DFT results

DFT-r2SCAN gives In2O3 [#60] an electron effective mass m* of 0.17 m_e. In the lab, In2O3 (cubic, Ia-3) shows an electron mass of 0.3 m_e.

MACE-MPA-0+D3(BJ) (machine-learned potential) gives Sr2ZrSnO6 [Amm2] (remark: without LO-TO splitting) an ω_max(Γ) of 762 cm-1.

DFT-PBE predicts that Hf2CoPt2Si4 [#44] (at the lattice parameters of Hf2CoNi2Si4) has a DOS within ~0.2 eV of EF of 0.506 states/eV per atom.

LAK predicts that KPbCl3 [#221] has a computed direct gap Eg,dir of 2.861 eV.

DFT-PBEsol predicts that Ge3Si [#8] (ε_biax = +1.5% in the (001) plane) has a volume per atom of 22.6 A^3/atom.

GFN1-xTB (tight binding) predicts that Ga6AlP2As5 [#160] ([0001] axis strained uniaxially by +1%) has a volume per atom of 23.4 A^3/atom.

DFT-PBE gives alpha-GaPO4 [#152] ([11-20] axis strained uniaxially by -0.5%) a strain energy per atom of 0.112 meV/atom and a uniaxial stress (+ tensile, − compressive) of -0.265 GPa.

DFT-PBE gives Fe2Co2Ni [#12] (5 GPa) a lattice constant a of 8.217 Å, a unit-cell edge length b of 2.474 Å, a lattice constant c of 6.105 Å, a density of 8.711 g/cm^3, an avg. NN distance rNN of 2.450 Å and a shortest Ni nearest-neighbour distance of 2.464 Å.

PET-OMat-S (machine-learned potential) predicts that Zr6BiSb [#187] has a formation energy per atom of -0.28 eV per atom.

DFT (LDA) predicts that Sc3Fe2Si3 [#63] has a volume per atom of 14.9 A^3/atom.

DFT-PBEsol gives CoCu [C2/m] a shortest Cu nearest-neighbor distance of 2.417 Å.

DFT-PBEsol gives BaGaGeH [#156] (at the lattice parameters of SrGaGeH) (remark: doubtful) a computed direct gap Eg,dir of 0.449 eV.

PET-OMat-S (machine-learned potential) predicts that ThPtSn [#216] has a polycrystalline longitudinal elastic wave velocity vl of 3.820 km s⁻¹, a transverse wave speed cT in a polycrystalline solid of 1.923 km s⁻¹ and a ΘD (elastic) of 215.7 K.

rVV10 predicts that Sn2C3 [#160] has a volume per atom of 14.9 A^3/atom.

DFT-PBE gives Sr2Cl2BrI [#160] (ε_biax = +3.6% in the (0001) plane) a lattice constant a of 5.000 Å, a lattice constant c of 29.93 Å, a density of 3.482 g/cm^3, an avg. NN distance rNN of 3.099 Å, a shortest Cl nearest-neighbour distance of 3.002 Å and a maximum first-shell bond length around chlorine of 3.010 Å.

PBEsol+D3(BJ) gives InGa5P3As3 [Cm] (-0.75% biaxial strain in the (001) plane) a hole effective mass (harmonic mean over directions) of 0.160 m_e.